First-principles data

hexagonal CaRh6Si4 (P-6m2) was studied in r2SCAN, where its intraband plasma frequency equals 3.31 eV, its root-mean-square Fermi velocity equals 4.37 ×10⁵ m/s, its interconnect figure of merit ρλ equals 20.9 ×10⁻¹⁶ Ω m², its minimum plasma frequency equals 3.24 eV, its highest plasma frequency ω_p in any direction equals 3.45 eV and its ρ × λ (best axis) equals 19.8 ×10⁻¹⁶ Ω m².
monoclinic La8CoSn2 (C2/m) was studied in r2SCAN, where its V_zz(Co) equals 11.2 ×10²¹ V/m², its (V_xx − V_yy)/V_zz at the Co site equals 0.36, its magnitude of C_Q(Co) equals 113 MHz, its maximum cobalt nuclear quadrupole resonance (NQR) frequency equals 24.0 MHz, its V_zz(Sn) equals -4.89 ×10²¹ V/m² and its (V_xx − V_yy)/V_zz at the Sn site equals 0.83.
Within r2SCAN, orthorhombic SrMg5In2 (Immm) is found to have an interband ε_2 at 0.5 eV of 39, an interband ε_2 at 0.75 eV of 26, an interband ε_2 at 1 eV of 22, an interband ε_2 at 1.25 eV of 25, an interband ε_2 at 1.5 eV of 34 and an interband ε_2 at 2 eV of 28.
Within r2SCAN, LaSc2Zn9 (R-3m) is found to have a CIE 1976 lightness of 78, a CIE 1976 a* coordinate of 3, a CIE 1976 b* coordinate of 3 and a C* (CIELAB color) of 4.
orthorhombic Cs2ZrBi2 (Ibam) was studied in r²SCAN+rVV10, where its mean net atomic charge of Cs from Bader analysis equals 0.72 e, its mean net atomic charge of Zr from Bader analysis equals 1.44 e and its mean net atomic charge of Bi from Bader analysis equals -1.44 e.
tetragonal CaZrFe4Si4 (P4/mmm) was studied in r2SCAN, where its unscreened free-carrier plasma energy ħω_p equals 3.18 eV, its lowest principal unscreened plasma frequency equals 2.93 eV, its lowest bulk plasmon energy equals 17.72 eV, its quasi-static Q_LSPR (−ε_1/ε_2) at 633 nm equals 0.01, its solar absorptance of an opaque sample equals 46 % and its visible light transmission (VLT) through a 10 nm film equals 31 %.
Within r2SCAN, monoclinic LaHo3S6 (P21/m) is found to have an electron occupation of the 5d subshell per lanthanum atom of 1.7, an electron occupation of the 4f subshell per lanthanum atom of 0.2, an occupied La 4f band center relative to the valence band maximum of -1.68 eV, an electron occupation of the 5d subshell per holmium atom of 1.8, an electron occupation of the 3p subshell per sulfur atom of 4.7 and an occupied S 3p band center relative to the valence band maximum of -2.17 eV.
rhombohedral RaGa2Br6 (R3) was studied in r²SCAN+rVV10, where its ΔH_f equals -1.36 eV per atom.
tetragonal strontium niobium oxynitride (P4mm) was studied in r2SCAN, where its electron occupation of the 4d subshell per niobium atom equals 2.9, its occupied Nb 4d band center relative to the valence band maximum equals -3.44 eV, its electron occupation of the 2p subshell per oxygen atom equals 5.0, its occupied O 2p band center relative to the valence band maximum equals -3.09 eV, its electron occupation of the 2p subshell per nitrogen atom equals 4.2 and its occupied N 2p band center relative to the valence band maximum equals -1.09 eV.
Within r2SCAN, rhombohedral Sn2PSe (R-3m) is found to have an average Bader volume per Sn atom of 21.5 Å^3, an average Bader volume per P atom of 24.6 Å^3 and an average Bader volume per Se atom of 28.3 Å^3.
trigonal Cs3KCr2O8 (P-3m1) was studied in r2SCAN, where its mean net atomic charge of Cs from Bader analysis equals 0.89 e, its mean net atomic charge of K from Bader analysis equals 0.87 e, its mean net atomic charge of Cr from Bader analysis equals 2.17 e and its mean net atomic charge of O from Bader analysis equals -0.99 e.
La4Ir2In5 (P2/m) was studied in r2SCAN, where its electron occupation of the 5s subshell per indium atom equals 1.2, its occupied In 5s band center relative to the Fermi level equals -5.29 eV, its electron occupation of the 5p subshell per indium atom equals 1.9 and its occupied In 5p band center relative to the Fermi level equals -2.06 eV.
Within r²SCAN+rVV10 shifted to the HSE06 gap, orthorhombic Al5Sb3Te3 (Pmm2) is found to have an index of refraction along a at a wavelength of 589 nm of 3.21, a refractive index n_b at 589 nm of 3.27 and a real part of the refractive index for E ∥ c at 589 nm of 3.27.
gamagarite (Ba2FeV2O8(OH)) was studied in r²SCAN+U, where its mean net atomic charge of Ba from Bader analysis equals 1.67 e, its mean net atomic charge of Fe from Bader analysis equals 1.98 e, its mean net atomic charge of V from Bader analysis equals 2.25 e, its mean net atomic charge of O from Bader analysis equals -1.16 e and its mean net atomic charge of H from Bader analysis equals 0.63 e.
Within r2SCAN, TiCuP (Pnma) is found to have a G-modulus of 85.8 GPa, an elastic modulus (E) of 220 GPa, a Poisson's ratio σ of 0.28, a crystal density of 6.04 g/cm³, a bulk modulus under hydrostatic loading of 167 GPa and an A^U of 0.14.
Within r²SCAN+U, Cu6CoO8 (Fm-3m) is found to have a (V_xx − V_yy)/V_zz at the O site of 0.00, a magnitude of C_Q(O) of 5.76 MHz and a maximum oxygen nuclear quadrupole resonance (NQR) frequency of 1.73 MHz.
orthorhombic YSb3O9 (Cmcm) was studied in r2SCAN, where its ∂E_g/∂p equals 47.9 meV/GPa, its theoretical volume deformation potential of the band gap a_V equals -7.29 eV, its theoretical volume deformation potential of the minimum direct band gap equals -7.29 eV and its bulk modulus under hydrostatic loading equals 152 GPa.
Within r2SCAN, ZnIn2Sn (P4/mmm) is found to have a Fermi-level density of states g(E_F) in the presence of SOC of 0.42 per eV per atom.
rhombohedral Hg2TeSe (R3m) was studied in HSE06, where its theoretical band gap equals 0.00 eV.
tetragonal Ba8P4OF2 (I4/mmm) was studied in r²SCAN+rVV10 shifted to the HSE06 gap, where its long-wavelength refractive index equals 2.57, its ε_∞ equals 6.62, its index of refraction at 589 nm equals 2.90, its long-wavelength birefringence equals 0.078, its birefringence at a wavelength of 589 nm equals 0.008 and its absorption threshold for vertical transitions at α = 1 μm⁻¹ equals 1.44 eV.
Within r²SCAN+rVV10, orthorhombic NaLaZnTe3 (Cmcm) is found to have a hull distance of 58 meV per atom, an atomization energy per atom of 3.64 eV per atom, a crystal density of 5.25 g/cm³ and a formation energy E_f calculated with spin–orbit coupling (SOC) of -1.210 eV per atom.
rhombohedral NdAlH6 (R-3m) was studied in r²SCAN shifted to the HSE06 gap (remark: 4f levels left out), where its absorption threshold for vertical transitions at α = 1 μm⁻¹ equals 3.78 eV, its theoretical onset energy in excess of the band gap E_g equals 0.77 eV, its absorption threshold for vertical transitions at α = 10 μm⁻¹ equals 4.05 eV, its direct absorption coefficient at 589 nm equals 0.00 per μm and its ideal solar cell efficiency for a 0.5 μm thick absorber with direct absorption only equals 0.2 %.
K3ErSi2O7 (P63/mcm) was studied in r2SCAN (remark: 4f levels left out), where its theoretical min. direct gap equals 4.33 eV.
Within r2SCAN, orthorhombic TiPt4Al3 (Pmma) is found to have an unscreened free-carrier plasma energy ħω_p of 3.16 eV, a lowest principal unscreened plasma frequency of 2.18 eV, a lowest bulk plasmon energy of 18.70 eV, a solar absorptance of an opaque sample of 42 %, a visible light transmission (VLT) through a 10 nm film of 23 % and a bandwidth of hyperbolic dispersion of 0.00 eV.